Computed values

[DFT-PBEsol] ordered Ta0.6Nb0.4C in C2/m, #12, ε_biax = -2.4% in the (010) plane: electronic density of states near the Fermi level (within about 0.2 eV) = 0.316 states/eV per atom, E(ε) − E(0) = 29.40 meV per atom, mean in-plane stress σ∥ (positive = tensile) = -18.03 GPa